Calculated properties

Tl$_{4}$As$_{2}$S$_{5}$ (space group Cm), start: r²SCAN by G0W0@r2SCAN -> least direct gap by G0W0 from r2SCAN 2.11 eV, excess of the least direct gap over the band gap by G0W0 from r2SCAN 0.29 eV
zinc blende BeTe, start: r²SCAN by G0W0@r2SCAN -> least direct gap by G0W0 from r2SCAN 5.07 eV, excess of the least direct gap over the band gap by G0W0 from r2SCAN 1.82 eV; vs experimental value: smallest direct gap 4.1 eV (zinc blende, 300 K, optical reflection)
Ag$_{2}$ZnGeTe$_{4}$ (space group I$\bar{4}$), start: r²SCAN by G0W0@r2SCAN -> least direct gap by G0W0 from r2SCAN 0.88 eV, excess of the least direct gap over the band gap by G0W0 from r2SCAN 0.00 eV
SrSn$_{3}$S$_{4}$ (space group Pm), start: r²SCAN by G0W0@r2SCAN -> least direct gap by G0W0 from r2SCAN 1.43 eV, excess of the least direct gap over the band gap by G0W0 from r2SCAN 0.00 eV
PtTeBr$_{2}$ (space group P$\bar{1}$), start: r²SCAN by G0W0@r2SCAN -> least direct gap by G0W0 from r2SCAN 1.55 eV, excess of the least direct gap over the band gap by G0W0 from r2SCAN 0.20 eV
Sc$_{2}$Se$_{3}$ (space group Fddd), start: r²SCAN by G0W0@r2SCAN -> least direct gap by G0W0 from r2SCAN 1.95 eV, excess of the least direct gap over the band gap by G0W0 from r2SCAN 0.00 eV; vs experimental value: band gap 2.13 eV
Nb3Cl7 (space group Cmce), start: r²SCAN by G0W0@r2SCAN -> least direct gap by G0W0 from r2SCAN 1.85 eV, excess of the least direct gap over the band gap by G0W0 from r2SCAN 0.00 eV
ZrOTe (space group P4/nmm), start: r²SCAN by G0W0@r2SCAN -> least direct gap by G0W0 from r2SCAN 1.75 eV, excess of the least direct gap over the band gap by G0W0 from r2SCAN 0.27 eV
Sb$_{2}$S$_{3}$ (space group P2$_{1}$/c), start: r²SCAN by G0W0@r2SCAN -> least direct gap by G0W0 from r2SCAN 2.49 eV, excess of the least direct gap over the band gap by G0W0 from r2SCAN 0.02 eV; vs experimental value: Sb2S3 (Pnma): smallest direct gap 1.72 eV (single crystal, direct, optical absorption)
BeSnSb$_{2}$ (space group I$\bar{4}$2d), start: r²SCAN by G0W0@r2SCAN -> least direct gap by G0W0 from r2SCAN 0.89 eV, excess of the least direct gap over the band gap by G0W0 from r2SCAN 0.19 eV
monoclinic InTaO$_{4}$, start: r²SCAN by G0W0@r2SCAN -> least direct gap by G0W0 from r2SCAN 5.91 eV, excess of the least direct gap over the band gap by G0W0 from r2SCAN 0.21 eV
PON (space group I2$_{1}$2$_{1}$2$_{1}$), start: r²SCAN by G0W0@r2SCAN -> least direct gap by G0W0 from r2SCAN 8.54 eV, excess of the least direct gap over the band gap by G0W0 from r2SCAN 0.42 eV